Calculated properties

We ran HSE06+SOC on AlAs0.375P0.375Sb0.25/GaP0.25Sb0.75 on InP(001) and found that its electron barrier from the first layer into the second is 0.277 eV, its hole barrier from the first layer into the second is -0.751 eV, its theoretical first layer's gap is 1.33 eV and its theoretical second layer's gap is 0.858 eV.
When the KNiF3 (100) [Pm-3m]/Ge (100) [Fd-3m] heterojunction is calculated with r²SCAN+rVV10 with HSE06 band edges, the valence offset (film less substrate) is -3.80 eV and the conduction offset (film less substrate) is 1.77 eV.
When Im-3m Mo(100) on P-6m2 MoP(10-10) is calculated with r²SCAN+rVV10, the work of separation is 5.33 J/m², the shortest distance across is 2.42 Å and the contact potential is -1.55 eV.
We ran DFT-r2SCAN on Mg3Se2S [Cc] and found that its volume is 25.0 Å³ per atom.
When AlGaN2 (010) [Pmc2_1] [wurtzite (10-10)] with a Ba2BiSbO6 (10-11) [R-3] overlayer is calculated with r²SCAN+rVV10, the work of separation is 1.48 J/m², the shortest distance across is 1.90 Å and the interface dipole is -2.18 eV.
When C2/m Pt3Si(110) on P-3m1 La2O2S(0001) is calculated with r²SCAN+rVV10, the shortest distance across is 1.69 Å and the interface dipole is 2.12 eV.
When Ge (100) [Fd-3m] with a CuAlO2 (10-10) [P6_3/mmc] overlayer is calculated with r²SCAN+rVV10, the work of separation is 0.684 J/m², the shortest distance across is 2.02 Å and the interface dipole is -0.306 eV.
When a Cd3Ti gate on HfO2 is calculated with DFT-r2SCAN (remark: a learned potential made the glass), the work function of the parted electrode is 3.52 eV and the unrelaxed work of separation is 1.67 J/m².
We ran r²SCAN+rVV10 on MoS2 (0001) [R3m] with an Ag (111) [Fm-3m] overlayer (remark: this method failed a lab check: work of separation) and found that its work of separation is 0.730 J/m².
We ran r²SCAN+rVV10 with HSE06 band edges on I4/mcm AgAuF4(112) on I41/amd BaCu2O2(112) and found that its valence offset (film less substrate) is -1.03 eV and its conduction offset (film less substrate) is -1.31 eV.
When GeSe (100) [Pnma] with a Mg4Ta2O9 (0001) [P-3c1] overlayer is calculated with r²SCAN+rVV10, the work of separation is 0.564 J/m², the shortest distance across is 2.74 Å and the interface dipole is -0.201 eV.
We ran r²SCAN+rVV10 with HSE06 band edges on a film of ZrSi2 (010) [Cmcm] on Ba3In2O6 (001) [I4/mmm] (remark: this method failed a lab check: a barrier's change between two metals on one substrate) and found that its electron barrier is -0.273 eV and its hole barrier is 2.39 eV.
When SiO2 (110) [I-42d] with a NbSe2 (0001) [P6_3/mmc] overlayer is calculated with r²SCAN+rVV10, the shortest distance across is 1.82 Å and the interface dipole is -1.40 eV.
We ran r²SCAN+rVV10 on Sn(100) on Sn-ended SrSnO3(010) (orthorhombic perovskite structure) (remark: this method failed a lab check: a work of adhesion's change between two substrates) and found that its work of separation is 1.03 J/m², its work of adhesion (at most twice the metal's surface energy) is 1.03 J/m² and its contact angle is 42.2 degrees.
When Fm-3m Ag(111) on I4/mmm Sr4As2O(001) is calculated with r²SCAN+rVV10 with HSE06 band edges (remark: this method failed a lab check: a barrier's change between two metals on one substrate), the electron barrier is 0.587 eV and the hole barrier is 1.16 eV.
We ran DFT-r2SCAN on BaIn6Sn [P4/mmm] and found that its density is 6.48 g/cm³, its energy above competing phases is 28 meV/atom, its cohesive energy is 2.76 eV/atom and its states at Fermi level is 0.39 per eV per atom.
When Pnma PdSi(011) on R-3m Ge4As2Te7(0001) is calculated with r²SCAN+rVV10, the shortest distance across is 2.59 Å and the interface dipole is 0.469 eV.
When In0.5Al0.0625Ga0.4375Sb/In0.5Al0.0625Ga0.4375As0.375Sb0.625, strained to In0.375Ga0.625Sb (001) is calculated with HSE06+SOC, the electron barrier from the first layer into the second is -0.297 eV, the hole barrier from the first layer into the second is 0.125 eV, the theoretical first layer's gap is 0.341 eV and the theoretical second layer's gap is 0.169 eV.
When Cr (110) [Im-3m] with a Na (110) [Im-3m] overlayer is calculated with r²SCAN+rVV10, the work of separation is 1.53 J/m², the shortest distance across is 2.97 Å and the contact potential is -1.81 eV.
When Mo3Si in contact with Ga2AsP (110) is calculated with DFT-r2SCAN, the interface energy is 1.44 J/m².
When the SrBr2 (001) [P4/n]/ZnTe (100) [F-43m] heterojunction is calculated with r²SCAN+rVV10 with HSE06 band edges, the valence offset (film less substrate) is -2.42 eV and the conduction offset (film less substrate) is 1.05 eV.
We ran r²SCAN+rVV10 on FeNi3 (110) [Pm-3m] with a Li (110) [Im-3m] overlayer, lattice match 3 and found that its work of separation is 2.51 J/m², its shortest distance across is 2.49 Å and its contact potential is -1.20 eV.
We ran r²SCAN+rVV10 with HSE06 band edges on a film of Fe2B (101) [I4/mcm] on CuPN2 (110) [I-42d] (remark: this method failed a lab check: a barrier's change between two metals on one substrate) and found that its electron barrier is 1.80 eV and its hole barrier is 1.49 eV.
We ran r²SCAN+rVV10 on BaAg2 (011) [Imma] with a Sn (100) [I4_1/amd] overlayer and found that its work of separation is 1.19 J/m², its shortest distance across is 2.90 Å and its contact potential is 1.90 eV.